Calculated properties

r2SCAN+rVV10 predicts that a W atom (bonded to O and 4 Cl, and to Ni of the surface) of intact adsorbed WOCl4 on pristine NiAl(110) (at a coverage of 1.08/nm²) (remark: partly dissociated, with a bond stretched by over 18%) has a bond length W-O of 1.76 Å, a shortest bond length W-Cl of 2.32 Å, a longest bond length W-Cl of 2.72 Å, a bond length W-Ni (to the surface) of 2.51 Å and a height above the adsorbate-free surface's top heavy atom of 2.3 Å.